DFT results

compound & symmetry & system & theory & remark & result \\
\hline
WGeSi & - & (010) surface slab, ~8 Å slab cut parallel to {001} of the tetragonal parent structure, with Pd occupying the outermost Ge sites & DFT (PBE) & - & electronic DOS in a window of about ±0.2 eV centered on the Fermi energy 0.592 states/eV per atom \\
Cr3Si & Fm-3m & (110) surface, 8.0 Å film & DFT (r2SCAN) & doubtful & electronic DOS in a window of about ±0.2 eV centered on the Fermi energy 0.649 states/eV per atom; spin polarisation near the Fermi level -14.36 %; maximum site-projected spin moment 2.751 Bohr magnetons \\
HfSiTe & P4/nmm & (100)-oriented surface, 7.3 Å thick film & RPBE & doubtful & electronic DOS in a window of about ±0.2 eV centered on the Fermi energy 0.357 states/eV per atom \\
PdMg3 & Pm-3m & (111) surface, 9.6 Å film & DFT (LDA) & doubtful & electronic DOS in a window of about ±0.2 eV centered on the Fermi energy 0.439 states/eV per atom \\
AuLa & Cmcm & (010)-oriented surface, 22.7 Å thick film & PW91 & - & electronic DOS in a window of about ±0.2 eV centered on the Fermi energy 0.879 states/eV per atom \\
SnSi & I-4m2 & - & PBE+SOC & - & electronic DOS in a window of about ±0.2 eV centered on the Fermi energy 0.417 states/eV per atom; ⟨vF⟩ 12.18 10⁵ m/s \\
Sb & - & (10-11) surface slab, thickness ≈ 11 Å, In substituted for the outermost Sb & DFT (LDA) & doubtful: a label or description may not fit the structure that was computed & electronic DOS in a window of about ±0.2 eV centered on the Fermi energy 0.303 states/eV per atom \\
PdRuSi4 & R-3m & (11-20)-oriented surface, 6.1 Å thick film & DFT (PBE) & - & electronic DOS in a window of about ±0.2 eV centered on the Fermi energy 0.451 states/eV per atom \\
Au & Fm-3m & - & rSCAN & - & electronic DOS in a window of about ±0.2 eV centered on the Fermi energy 0.265 states/eV per atom; ⟨vF⟩ 14.43 10⁵ m/s \\
Ti2Zr & P6/mmm & (10-10)-oriented surface, 12.1 Å thick film & WC & - & electronic DOS in a window of about ±0.2 eV centered on the Fermi energy 1.426 states/eV per atom \\
1T-TiSe2 & - & freestanding sheet, 4 ML & DFT (r2SCAN) & - & electronic DOS in a window of about ±0.2 eV centered on the Fermi energy 0.231 states/eV per atom \\
TiSi & Cmmm & (100)-oriented surface, 9.0 Å thick film & DFT (PBE) & - & electronic DOS in a window of about ±0.2 eV centered on the Fermi energy 0.844 states/eV per atom \\